Calculated properties

Al4PAs3 in Cm, (010) surface, 10.0 Å film by MACE-MPA-0 (machine-learned potential) => surface formation energy 0.68 J/m^2
ordered Ge0.5Si0.5O2(100) surface in No. 65, 12.1-Å-thick slab by DFT-LDA (remark: doubtful: it includes the strain energy of another functional's geometry) => surface formation energy 1.60 J/m^2
ordered Hf0.5Zr0.5(11-20) surface in No. 187, 7.9-Å-thick slab by PET-MAD-S 1.6 (machine-learned potential) => surface formation energy 1.97 J/m^2
Ga3PAsSb in P3m1, (11-20) surface, 8.1 Å film by DFT-LDA (remark: doubtful: it includes the strain energy of another functional's geometry) => surface formation energy 0.69 J/m^2
Li3Ag(0001) surface in No. 194, 9.3-Å-thick slab by PET-OMAD-S (machine-learned potential) => surface formation energy 0.60 J/m^2
monoclinic Cr3Se4(110) surface in No. 12, 7.0-Å-thick slab by DFT (PBE) => surface formation energy 0.55 J/m^2
YHg(110) surface in No. 221, 7.8-Å-thick slab by DFT (PBEsol) => surface formation energy 1.03 J/m^2
Ru2PAs in Pmn21, (010) surface, 11.2 Å film by WC (remark: doubtful: it includes the strain energy of another functional's geometry) => surface formation energy 2.07 J/m^2